amorphous InGaZnO4 (cooled at 270 K/ps), O atom (bonded to 2 In and 1 Zn; to 3 In and 1 Zn without the defect; 2.75 Å from the defect) at an O vacancy holding one H (charge +1; as H on metal; the missing O was bonded to 2 In, 1 Ga and 1 Zn; nearest metals Ga at 1.8 Å, Zn at 2.2 Å, In at 2.6 Å, In at 2.8 Å and Ga at 3.3 Å) by HSE06 on r2SCAN geometries (remark: such values missed their lab check; a learned potential made the glass) => quadrupole coupling C_Q of ¹⁷O -3.84 MHz